Computed values

Ca3GeO5 in P-43m was studied in rSCAN, where its ΔHf equals -2.75 eV/atom.
Within PET-OMat-S (machine-learned potential), Cu2SiSe3 in Cc, #9 is found to have a ΔHf of -0.28 eV/atom.
Within rSCAN, Sn5SSe8Te in P3m1, #156 (remark: doubtful: it includes the strain energy of another functional's geometry) is found to have a ΔHf of -0.38 eV/atom.
Within hybrid DFT (HSE06), Rb3K2LiSb2 in R-3m, #166 is found to have a ΔHf of -0.48 eV/atom.